According to r²SCAN+U, at 0 K, by one route, orthorhombic Mo1 O3 (#40) has a spontaneous polarisation of 60.9 μC/cm².